DFT (r2SCAN) predicts that hexagonal WN (tungsten mononitride) (P6$_{3}$/mmc) (remark: doubtful: it includes the strain energy of another functional's geometry) has a relative energy E$_{rel}$ (reference: P63mc structure) of -8.67 meV per atom.
DFT-PBE predicts that cubic perovskite potassium nickel trifluoride (under uniaxial strain of +2.4% in the [110] direction, other dimensions fixed) has a magnetization M of 0.00 μ_B/atom.